Computed values

r2SCAN+rVV10//rev-vdW-DF2 predicts that the gas–solid reaction WF6(g) + 2 NH3(g) -> W(s) + N2(g) + 6 HF(g) (remark: this method missed its lab check, putting depositions too far uphill) has a ΔE_el for the reaction of 4.92 eV, a reaction free energy at 200 °C with each gas at 1 bar of 2.01 eV, a reaction free energy at 300 °C with each gas at 1 bar of 1.46 eV and a reaction free energy at 400 °C with each gas at 1 bar of 0.90 eV.

rev-vdW-DF2 gives the reaction Ni(tmeda)Cl2(g) + 3 SiH3N(CH3)2(g) → NiSi2(s) + tmeda(g) + 3 CH3NCH2(g) + SiCl2(g) + 6 H2(g) (tmeda: tetramethylethylenediamine) (remark: this method missed its lab check, putting depositions too far uphill) a ΔE_el for the reaction of 3.47 eV, a reaction free energy at 200 °C with each gas at 1 bar of -1.79 eV, a reaction free energy at 300 °C with each gas at 1 bar of -2.70 eV and a reaction free energy at 400 °C with each gas at 1 bar of -3.63 eV.

optB88-vdW//rev-vdW-DF2 predicts that the reaction 1/3 [CuCl]3(g) + 1/4 Si2H6(g) → Cu(s) + 1/2 SiCl2(g) + 3/4 H2(g) (remark: this method missed its lab check, putting depositions too far uphill) has a ΔE_el for the reaction of -0.33 eV, a reaction free energy at 200 °C with each gas at 1 bar of -0.72 eV, a reaction free energy at 300 °C with each gas at 1 bar of -0.79 eV and a reaction free energy at 400 °C with each gas at 1 bar of -0.87 eV.

optB88-vdW//rev-vdW-DF2 predicts that the reaction Ru(C6H6)(chd)(g) + 3/2 HCHO(g) → Ru(s) + C6H6(g) + 3 C2H2(g) + 3/2 CO(g) + 5/2 H2(g) (chd: 1,3-cyclohexadiene) (remark: this method missed its lab check, putting depositions too far uphill) has a ΔE_el for the reaction of 6.39 eV, a reaction free energy at 200 °C with each gas at 1 bar of 1.69 eV, a reaction free energy at 300 °C with each gas at 1 bar of 0.87 eV and a reaction free energy at 400 °C with each gas at 1 bar of 0.04 eV.

RPBE//rev-vdW-DF2 predicts that the reaction Ni(Me-amd)2(g) + 4 AlH3(N(CH3)3)(g) → NiAl3(s) + AlH2(Me-amd)(g) + CH3NC(CH3)NCH2(g) + 4 N(CH3)3(g) + 11/2 H2(g) (Me-amd: N,N'-dimethylacetamidinate) (remark: this method missed its lab check, putting depositions too far uphill) has a ΔE_el for the reaction of -2.73 eV, a reaction free energy at 200 °C with each gas at 1 bar of -7.01 eV, a reaction free energy at 300 °C with each gas at 1 bar of -7.81 eV and a reaction free energy at 400 °C with each gas at 1 bar of -8.63 eV.

RPBE//rev-vdW-DF2 gives the reaction 2.362 W(s) + CH3CH2OH(g) → 0.02128 W17O47(s) + 2 WC(s) + 3 H2(g) (remark: not checked against measurements) a ΔE_el for the reaction of -0.20 eV, a reaction free energy at 200 °C with each gas at 1 bar of -1.67 eV, a reaction free energy at 300 °C with each gas at 1 bar of -1.84 eV and a reaction free energy at 400 °C with each gas at 1 bar of -2.02 eV.

optB88-vdW//rev-vdW-DF2 predicts that the reaction HfCl4(g) + 5/2 SiHCl3(g) + 3/2 H2(g) → HfSi(s) + 3/2 SiCl4(g) + 11/2 HCl(g) (remark: this method missed its lab check, putting depositions too far uphill) has a ΔE_el for the reaction of 5.55 eV, a reaction free energy at 200 °C with each gas at 1 bar of 4.44 eV, a reaction free energy at 300 °C with each gas at 1 bar of 4.21 eV and a reaction free energy at 400 °C with each gas at 1 bar of 3.99 eV.

optB88-vdW//rev-vdW-DF2 gives the reaction 2 HfSi(s) + SiH2Cl2(g) → 3/2 HfSi2(s) + 1/2 HfCl4(g) + H2(g) (remark: this method missed its lab check, putting depositions too far uphill) a ΔE_el for the reaction of -0.70 eV, a reaction free energy at 200 °C with each gas at 1 bar of -0.97 eV, a reaction free energy at 300 °C with each gas at 1 bar of -1.02 eV and a reaction free energy at 400 °C with each gas at 1 bar of -1.07 eV.

optB88-vdW//rev-vdW-DF2 predicts that the reaction ZrF4(g) + 2 Si2H6(g) → ZrSi2(s) + 2 SiF2(g) + 6 H2(g) (remark: this method missed its lab check, putting depositions too far uphill) has a ΔE_el for the reaction of 1.93 eV, a reaction free energy at 200 °C with each gas at 1 bar of -0.97 eV, a reaction free energy at 300 °C with each gas at 1 bar of -1.51 eV and a reaction free energy at 400 °C with each gas at 1 bar of -2.06 eV.

r2SCAN+rVV10//rev-vdW-DF2 predicts that the reaction 2 Ni(CH2CHCH2)2(g) + 13/2 [AlH(CH3)2]2(g) → Ni2Al3(s) + 4 Al(CH2CHCH2)(CH3)2(g) + 6 Al(CH3)3(g) + 13/2 H2(g) (remark: this method missed its lab check, putting depositions too far uphill) has a ΔE_el for the reaction of -0.16 eV, a reaction free energy at 200 °C with each gas at 1 bar of -5.96 eV, a reaction free energy at 300 °C with each gas at 1 bar of -7.08 eV and a reaction free energy at 400 °C with each gas at 1 bar of -8.20 eV.

optB88-vdW//rev-vdW-DF2 gives the reaction Co(Me-amd)2(g) + 4 SiH3Cl(g) → CoSi2(s) + 2 CH3CHNCH3(g) + 2 SiCl2(g) + 2 HCN(g) + 7 H2(g) (Me-amd: N,N'-dimethylacetamidinate) (remark: this method missed its lab check, putting depositions too far uphill) a ΔE_el for the reaction of 3.82 eV, a reaction free energy at 200 °C with each gas at 1 bar of -1.80 eV, a reaction free energy at 300 °C with each gas at 1 bar of -2.80 eV and a reaction free energy at 400 °C with each gas at 1 bar of -3.82 eV.

r2SCAN+rVV10//rev-vdW-DF2 gives the reaction ScCp2Cl(g) + 10 SiHCl3(g) → ScSi(s) + 6 SiCl4(g) + 3 SiCl2(g) + 5 C2H2(g) + 9/2 H2(g) + HCl(g) (remark: this method missed its lab check, putting depositions too far uphill) a ΔE_el for the reaction of 19.43 eV, a reaction free energy at 200 °C with each gas at 1 bar of 12.99 eV, a reaction free energy at 300 °C with each gas at 1 bar of 11.82 eV and a reaction free energy at 400 °C with each gas at 1 bar of 10.64 eV.

optB88-vdW//rev-vdW-DF2 predicts that the reaction ScSi(s) + SiHCl3(g) → ScCl3(s) + 2 Si(s) + 1/2 H2(g) (remark: not checked against measurements) has a ΔE_el for the reaction of -3.19 eV, a reaction free energy at 200 °C with each gas at 1 bar of -2.60 eV, a reaction free energy at 300 °C with each gas at 1 bar of -2.48 eV and a reaction free energy at 400 °C with each gas at 1 bar of -2.37 eV.

rev-vdW-DF2 predicts that the reaction 3 Mo(N(CH3)2)4(g) + SiH3N(CH3)2(g) → Mo3Si(s) + 8 HN(CH3)2(g) + 5 CH3NCH2(g) (remark: this method missed its lab check, putting depositions too far uphill) has a ΔE_el for the reaction of 0.00 eV, a reaction free energy at 200 °C with each gas at 1 bar of -6.76 eV, a reaction free energy at 300 °C with each gas at 1 bar of -8.13 eV and a reaction free energy at 400 °C with each gas at 1 bar of -9.48 eV.

optB88-vdW//rev-vdW-DF2 predicts that the reaction Pt(acac)2(g) + 19 O3(g) → Pt(s) + 6 CO2(g) + 4 CO(g) + 19 O2(g) + 7 H2O(g) (acac: acetylacetonate) (remark: this method missed its lab check, putting depositions too far uphill) has a ΔE_el for the reaction of -61.38 eV, a reaction free energy at 200 °C with each gas at 1 bar of -72.78 eV, a reaction free energy at 300 °C with each gas at 1 bar of -75.14 eV and a reaction free energy at 400 °C with each gas at 1 bar of -77.45 eV.

rev-vdW-DF2 predicts that the reaction Ni(acac)2(g) + 3 N2H4(g) → Ni(s) + 6 HCN(g) + 4 CO(g) + 10 H2(g) (acac: acetylacetonate) (remark: this method missed its lab check, putting depositions too far uphill) has a ΔE_el for the reaction of 13.43 eV, a reaction free energy at 200 °C with each gas at 1 bar of -0.20 eV, a reaction free energy at 300 °C with each gas at 1 bar of -2.45 eV and a reaction free energy at 400 °C with each gas at 1 bar of -4.72 eV.